First-principles data

Crystal & Space group & Method & Product of bulk resistivity and electron mean free path [10⁻¹⁶ Ω m²] & Best-axis ρλ product [10⁻¹⁶ Ω m²] & ρ0λ along the worst transport axis [10⁻¹⁶ Ω m²] & Spin polarization of the current (negative for minority spin) [%] \\
\hline
NiSi & Pmmn & r2SCAN meta-GGA & 13.6 & 11.1 & 16.1 & 0.00 \\